DFT results

Formula; Space group; Method; Remark; Electronic DOS in a window of about ±0.4 eV centered on the Fermi energy [states/eV per atom]; Highest zone-center phonon frequency of the computed cell [cm⁻¹]; ΔH_mix relative to ZrSi (Cmcm) and TiSi (Cmcm) [meV atom⁻¹]
ZrTiSi2; Amm2, #38; DFT (PBEsol); doubtful: it relaxed to a cell whose proportions differ from the given one's by over 8%; 0.411; 460.4; 39.94